AuAlSnTe<sub>4</sub> (I-4), temperature: 600, bands: hse06, carriers: holes, doping: 19 | AMSET without the carriers' screening of phonons (r²SCAN's bands fitted to HSE06's, with spin-orbit coupling) | hole mobility at 600 K (AMSET): 118 cm² V⁻¹ s⁻¹ | hole mobility μ<sub>h</sub> at 600 K along the second-highest-mobility axis (AMSET): 135 cm² V⁻¹ s⁻¹ | POP share of the total hole scattering rate at 600 K (pure crystal): 89 % | 1/τ<sub>POP</sub> (holes, pure crystal, 600 K): 38.5 per ps | AMSET carrier mobility at a p-type doping level of 10¹⁹ cm⁻³ and T = 600 K: 79 cm² V⁻¹ s⁻¹ | σ (p = 10¹⁹ cm⁻³, 600 K, AMSET): 126 S/cm
CuAu<sub>3</sub>Ga<sub>3</sub>AlTe<sub>8</sub> (P-4), temperature: 600, bands: hse06, carriers: holes, doping: 19 | AMSET without the carriers' screening of phonons (r²SCAN's bands fitted to HSE06's, with spin-orbit coupling) | hole mobility at 600 K (AMSET): 72 cm² V⁻¹ s⁻¹ | hole mobility μ<sub>h</sub> at 600 K along the second-highest-mobility axis (AMSET): 68 cm² V⁻¹ s⁻¹ | POP share of the total hole scattering rate at 600 K (pure crystal): 94 % | 1/τ<sub>POP</sub> (holes, pure crystal, 600 K): 49.7 per ps | AMSET carrier mobility at a p-type doping level of 10¹⁹ cm⁻³ and T = 600 K: 59 cm² V⁻¹ s⁻¹ | σ (p = 10¹⁹ cm⁻³, 600 K, AMSET): 94 S/cm
Na<sub>2</sub>MgSi (P6<sub>3</sub>/mmc), temperature: 600, bands: hse06, carriers: holes, doping: 19 | AMSET without the carriers' screening of phonons (r²SCAN's bands fitted to HSE06's, with spin-orbit coupling) | hole mobility at 600 K (AMSET): 28 cm² V⁻¹ s⁻¹ | hole mobility μ<sub>h</sub> at 600 K along the second-highest-mobility axis (AMSET): 41 cm² V⁻¹ s⁻¹ | POP share of the total hole scattering rate at 600 K (pure crystal): 80 % | 1/τ<sub>POP</sub> (holes, pure crystal, 600 K): 80.2 per ps | AMSET carrier mobility at a p-type doping level of 10¹⁹ cm⁻³ and T = 600 K: 25 cm² V⁻¹ s⁻¹ | σ (p = 10¹⁹ cm⁻³, 600 K, AMSET): 60 S/cm
Cu<sub>4</sub>MgNb<sub>2</sub>Te<sub>8</sub> (I-4m2), temperature: 600, bands: hse06, carriers: holes, doping: 19 | AMSET without the carriers' screening of phonons (r²SCAN's bands fitted to HSE06's, with spin-orbit coupling) | hole mobility at 600 K (AMSET): 32 cm² V⁻¹ s⁻¹ | hole mobility μ<sub>h</sub> at 600 K along the second-highest-mobility axis (AMSET): 45 cm² V⁻¹ s⁻¹ | POP share of the total hole scattering rate at 600 K (pure crystal): 91 % | 1/τ<sub>POP</sub> (holes, pure crystal, 600 K): 59.6 per ps | AMSET carrier mobility at a p-type doping level of 10¹⁹ cm⁻³ and T = 600 K: 21 cm² V⁻¹ s⁻¹ | σ (p = 10¹⁹ cm⁻³, 600 K, AMSET): 33 S/cm
SrCd<sub>2</sub>Sb<sub>2</sub> (P-3m1), temperature: 600, bands: hse06, carriers: holes, doping: 19 | AMSET without the carriers' screening of phonons (r²SCAN's bands fitted to HSE06's, with spin-orbit coupling) | hole mobility at 600 K (AMSET): 71 cm² V⁻¹ s⁻¹ | hole mobility μ<sub>h</sub> at 600 K along the second-highest-mobility axis (AMSET): 74 cm² V⁻¹ s⁻¹ | POP share of the total hole scattering rate at 600 K (pure crystal): 97 % | 1/τ<sub>POP</sub> (holes, pure crystal, 600 K): 73.6 per ps | AMSET carrier mobility at a p-type doping level of 10¹⁹ cm⁻³ and T = 600 K: 61 cm² V⁻¹ s⁻¹ | σ (p = 10¹⁹ cm⁻³, 600 K, AMSET): 98 S/cm
digallium tritelluride (I-42d), temperature: 600, bands: hse06, carriers: holes, doping: 19 | AMSET without the carriers' screening of phonons (r²SCAN's bands fitted to HSE06's, with spin-orbit coupling) | hole mobility at 600 K (AMSET): 18 cm² V⁻¹ s⁻¹ | hole mobility μ<sub>h</sub> at 600 K along the second-highest-mobility axis (AMSET): 22 cm² V⁻¹ s⁻¹ | POP share of the total hole scattering rate at 600 K (pure crystal): 91 % | 1/τ<sub>POP</sub> (holes, pure crystal, 600 K): 103.4 per ps | AMSET carrier mobility at a p-type doping level of 10¹⁹ cm⁻³ and T = 600 K: 15 cm² V⁻¹ s⁻¹ | σ (p = 10¹⁹ cm⁻³, 600 K, AMSET): 24 S/cm
ordered Hg<sub>0.75</sub>Zn<sub>0.25</sub>S (P3<sub>1</sub>21) | AMSET without the carriers' screening of phonons (r²SCAN's bands fitted to HSE06's, with spin-orbit coupling) | hole mobility at 600 K (AMSET): 3 cm² V⁻¹ s⁻¹ | AMSET-calculated p-type power factor maximized over carrier concentration at 600 K: 4.2 μW/(cm K²) | AMSET-predicted Seebeck coefficient α at n<sub>h</sub> = 10¹⁹ cm⁻³ and T = 600 K: 457 μV/K | peak p-type ZT at 600 K with an assumed lattice thermal conductivity: 0.23 | hole mobility μ<sub>h</sub> at 600 K along the second-highest-mobility axis (AMSET): 2 cm² V⁻¹ s⁻¹ | 1/τ<sub>POP</sub> (holes, pure crystal, 600 K): 470.1 per ps
Lu<sub>2</sub>Sc<sub>2</sub>C<sub>3</sub> (I2<sub>1</sub>3), temperature: 600, carriers: holes, doping: 19 | AMSET, without screening, in r²SCAN with spin-orbit coupling | hole mobility at 600 K (AMSET): 82 cm² V⁻¹ s⁻¹ | AMSET-predicted Seebeck coefficient α at n<sub>h</sub> = 10¹⁹ cm⁻³ and T = 600 K: 309 μV/K | AMSET-calculated p-type power factor maximized over carrier concentration at 600 K: 24.4 μW/(cm K²)
Cu<sub>2</sub>GeO<sub>3</sub> (Cmc2<sub>1</sub>), temperature: 600, bands: hse06, carriers: holes, doping: 19 | AMSET without the carriers' screening of phonons (r²SCAN's bands fitted to HSE06's, with spin-orbit coupling) | hole mobility at 600 K (AMSET): 2 cm² V⁻¹ s⁻¹ | hole mobility μ<sub>h</sub> at 600 K along the second-highest-mobility axis (AMSET): 2 cm² V⁻¹ s⁻¹ | POP share of the total hole scattering rate at 600 K (pure crystal): 96 % | 1/τ<sub>POP</sub> (holes, pure crystal, 600 K): 436.5 per ps | AMSET carrier mobility at a p-type doping level of 10¹⁹ cm⁻³ and T = 600 K: 2 cm² V⁻¹ s⁻¹ | σ (p = 10¹⁹ cm⁻³, 600 K, AMSET): 3 S/cm
LiZr<sub>2</sub>Rh<sub>2</sub>CuSn<sub>2</sub> (R3m), temperature: 600, bands: hse06, carriers: holes, doping: 19 | AMSET without the carriers' screening of phonons (r²SCAN's bands fitted to HSE06's, with spin-orbit coupling) | hole mobility at 600 K (AMSET): 29 cm² V⁻¹ s⁻¹ | hole mobility μ<sub>h</sub> at 600 K along the second-highest-mobility axis (AMSET): 30 cm² V⁻¹ s⁻¹ | POP share of the total hole scattering rate at 600 K (pure crystal): 93 % | 1/τ<sub>POP</sub> (holes, pure crystal, 600 K): 72.2 per ps | AMSET carrier mobility at a p-type doping level of 10¹⁹ cm⁻³ and T = 600 K: 27 cm² V⁻¹ s⁻¹ | σ (p = 10¹⁹ cm⁻³, 600 K, AMSET): 43 S/cm
LiZr2Ir2CuSn2 (R3m), temperature: 600, bands: hse06, carriers: holes, doping: 19 | AMSET without the carriers' screening of phonons (r²SCAN's bands fitted to HSE06's, with spin-orbit coupling) | hole mobility at 600 K (AMSET): 18 cm² V⁻¹ s⁻¹ | hole mobility μ<sub>h</sub> at 600 K along the second-highest-mobility axis (AMSET): 18 cm² V⁻¹ s⁻¹ | POP share of the total hole scattering rate at 600 K (pure crystal): 93 % | 1/τ<sub>POP</sub> (holes, pure crystal, 600 K): 96.6 per ps | AMSET carrier mobility at a p-type doping level of 10¹⁹ cm⁻³ and T = 600 K: 17 cm² V⁻¹ s⁻¹ | σ (p = 10¹⁹ cm⁻³, 600 K, AMSET): 27 S/cm
K2TlGaSn4 (Cc), temperature: 600, bands: hse06, carriers: holes, doping: 19 | AMSET without the carriers' screening of phonons (r²SCAN's bands fitted to HSE06's, with spin-orbit coupling) | hole mobility at 600 K (AMSET): 180 cm² V⁻¹ s⁻¹ | hole mobility μ<sub>h</sub> at 600 K along the second-highest-mobility axis (AMSET): 183 cm² V⁻¹ s⁻¹ | POP share of the total hole scattering rate at 600 K (pure crystal): 82 % | 1/τ<sub>POP</sub> (holes, pure crystal, 600 K): 17.0 per ps | AMSET carrier mobility at a p-type doping level of 10¹⁹ cm⁻³ and T = 600 K: 133 cm² V⁻¹ s⁻¹ | σ (p = 10¹⁹ cm⁻³, 600 K, AMSET): 214 S/cm
BiGeTe<sub>3</sub> (R-3), temperature: 600, bands: hse06, carriers: holes, doping: 19 | AMSET without the carriers' screening of phonons (r²SCAN's bands fitted to HSE06's, with spin-orbit coupling) | hole mobility at 600 K (AMSET): 16 cm² V⁻¹ s⁻¹ | hole mobility μ<sub>h</sub> at 600 K along the second-highest-mobility axis (AMSET): 16 cm² V⁻¹ s⁻¹ | POP share of the total hole scattering rate at 600 K (pure crystal): 92 % | 1/τ<sub>POP</sub> (holes, pure crystal, 600 K): 133.4 per ps | AMSET carrier mobility at a p-type doping level of 10¹⁹ cm⁻³ and T = 600 K: 15 cm² V⁻¹ s⁻¹ | σ (p = 10¹⁹ cm⁻³, 600 K, AMSET): 24 S/cm
Ag2InGaTe4 (I-4), temperature: 600, bands: hse06, carriers: holes, doping: 19 | AMSET without the carriers' screening of phonons (r²SCAN's bands fitted to HSE06's, with spin-orbit coupling) | hole mobility at 600 K (AMSET): 45 cm² V⁻¹ s⁻¹ | hole mobility μ<sub>h</sub> at 600 K along the second-highest-mobility axis (AMSET): 43 cm² V⁻¹ s⁻¹ | POP share of the total hole scattering rate at 600 K (pure crystal): 90 % | 1/τ<sub>POP</sub> (holes, pure crystal, 600 K): 66.0 per ps | AMSET carrier mobility at a p-type doping level of 10¹⁹ cm⁻³ and T = 600 K: 36 cm² V⁻¹ s⁻¹ | σ (p = 10¹⁹ cm⁻³, 600 K, AMSET): 58 S/cm
Hg2CdZnS4 (I-42m), temperature: 600, bands: hse06, carriers: holes, doping: 19 | AMSET without the carriers' screening of phonons (r²SCAN's bands fitted to HSE06's, with spin-orbit coupling) | hole mobility at 600 K (AMSET): 7 cm² V⁻¹ s⁻¹ | hole mobility μ<sub>h</sub> at 600 K along the second-highest-mobility axis (AMSET): 7 cm² V⁻¹ s⁻¹ | POP share of the total hole scattering rate at 600 K (pure crystal): 94 % | 1/τ<sub>POP</sub> (holes, pure crystal, 600 K): 294.3 per ps | AMSET carrier mobility at a p-type doping level of 10¹⁹ cm⁻³ and T = 600 K: 7 cm² V⁻¹ s⁻¹ | σ (p = 10¹⁹ cm⁻³, 600 K, AMSET): 11 S/cm
ordered Mg<sub>0.375</sub>Cd<sub>0.625</sub>Se<sub>2</sub> (P1), temperature: 600, bands: hse06, carriers: holes, doping: 19 | AMSET without the carriers' screening of phonons (r²SCAN's bands fitted to HSE06's, with spin-orbit coupling) | hole mobility at 600 K (AMSET): 13 cm² V⁻¹ s⁻¹ | hole mobility μ<sub>h</sub> at 600 K along the second-highest-mobility axis (AMSET): 12 cm² V⁻¹ s⁻¹ | POP share of the total hole scattering rate at 600 K (pure crystal): 98 % | 1/τ<sub>POP</sub> (holes, pure crystal, 600 K): 196.6 per ps | AMSET carrier mobility at a p-type doping level of 10¹⁹ cm⁻³ and T = 600 K: 12 cm² V⁻¹ s⁻¹ | σ (p = 10¹⁹ cm⁻³, 600 K, AMSET): 20 S/cm